{"compound": "bare Ru(0001)", "system": "intact adsorbed AlEt3, coverage 0.99 per nm²", "method": "r2SCAN on r2SCAN+rVV10 geometries", "remark": "partly dissociated, with a bond stretched by over 18%", "work function with the adsorbate present [eV]": 4.06}
{"compound": "CoSi2(111) without adsorbates, its outer trilayer consisting of one Co plane between two Si planes", "system": "intact adsorbed TaCl5, coverage = 0.91/nm2", "method": "r2SCAN on r2SCAN+rVV10 geometries", "remark": "at best metastable, as a reacted form is lower", "work function with the adsorbate present [eV]": 5.57}
{"compound": "adsorbate-free Ir(111)", "system": "intact adsorbed AlMe2Cl, coverage = 0.98/nm2", "method": "r2SCAN on r2SCAN+rVV10 geometries", "remark": "partly dissociated, with a bond stretched by over 18%", "work function with the adsorbate present [eV]": 5.08}
{"compound": "Mo(110) with one threefold-site O atom per two top-layer Mo atoms (2×1 periodicity)", "system": "reacted NF3 (split into N (on Mo) and 3 × F (on Mo)), coverage = 0.89/nm2", "method": "r2SCAN on r2SCAN+rVV10 geometries", "remark": "other products may be lower", "work function with the adsorbate present [eV]": 5.81}
{"compound": "clean RuAl(110) surface", "system": "intact adsorbed MgCp2, coverage = 1.00/nm2", "method": "r2SCAN on r2SCAN+rVV10 geometries", "remark": "partly dissociated, with a bond stretched by over 18%; at best metastable, as a reacted form is lower", "work function with the adsorbate present [eV]": 3.79}
{"compound": "bare Cu(111)", "system": "intact adsorbed SiH(NMe2)3, coverage 1.14 per nm²", "method": "r2SCAN on r2SCAN+rVV10 geometries", "work function with the adsorbate present [eV]": 3.52}
{"compound": "adsorbate-free W(110)", "system": "reacted SiH3(NiPr2) (split into C6H16NSi (on W) and H (on W)), coverage = 0.88/nm2", "method": "r2SCAN on r2SCAN+rVV10 geometries", "remark": "other products may be lower", "work function with the adsorbate present [eV]": 3.90}
{"compound": "clean NiAl(110) surface", "system": "reacted PCl3 (split into P (on Al and Ni) and 3 × Cl (on Al and Ni)), coverage = 1.08/nm2", "method": "r2SCAN on r2SCAN+rVV10 geometries", "remark": "other products may be lower", "work function with the adsorbate present [eV]": 5.02}
{"compound": "bare TiN(100)", "system": "reacted XeF2 (split into Xe (on Ti) and 2 × F (on Ti)), coverage 0.86 per nm²", "method": "r2SCAN on r2SCAN+rVV10 geometries", "remark": "other products may be lower", "work function with the adsorbate present [eV]": 3.59}
{"compound": "bare Rh(111)", "system": "intact adsorbed SiCl4, coverage 1.01 per nm²", "method": "r2SCAN on r2SCAN+rVV10 geometries", "remark": "at best metastable, as a reacted form is lower", "work function with the adsorbate present [eV]": 4.29}
{"compound": "clean C54-TiSi2(001)", "system": "adsorbed atomic O, coverage = 0.64/nm2", "method": "r2SCAN on r2SCAN+rVV10 geometries", "remark": "the thin slab distorts; the surface is metastable, as it has a lower form", "work function with the adsorbate present [eV]": 3.94}
{"compound": "clean NiSi(010) surface (indexed in Pnma with b as the shortest axis)", "system": "reacted H2S (split into SH (on Si) and H (on Si)), coverage = 0.89/nm2", "method": "r2SCAN on r2SCAN+rVV10 geometries", "remark": "the thin slab distorts; the surface is metastable, as it has a lower form; other products may be lower", "work function with the adsorbate present [eV]": 4.74}